Calculated properties

hydroxylated (101) face of α-cristobalite (SiO<sub>2</sub>) bearing 4.9 Q³ silanols per nm², etch step (*CH2)SiF3 + HF(g) + NH3(g) → *CH3 + NH3(g) + SiF4(g) (HF breaking the last Si-C back bond, with NH3 as the proton's relay), 1.63 nm² cell
functional: rev-vdW-DF2//r2SCAN+rVV10
remark: r2SCAN+rVV10 missed its lab check on barriers; a barrierless path may exist; a higher saddle may lie on the way; the saddle covers only a later part of the step; the saddle covers only part of the step
reverse barrier (from the adsorbed products): 1.47 eV